| Compound | Space group | Case | Method | Remark | C$_Q$(⁶⁹Ga) [MHz] | η$_Q$ | Spin density integrated over the atom's Voronoi cell [electrons] | s-orbital spin population in the atom's PAW sphere [electrons] | d-projected spin magnetization within the atom's PAW sphere [electrons] |
|---|---|---|---|---|---|---|---|---|---|
| wurtzite GaN | P63mc | O on N's site next to a vacancy of Ga, charge 0, spin 1, about Cs symmetry, nucleus: Ga with 4 N at 1.88 to 1.99 Å, 4.68 Å from the atom with the most spin | HSE06 | the ground state is unsure | -24.4 | 0.09 | 0.001 | -0.001 | 0.002 |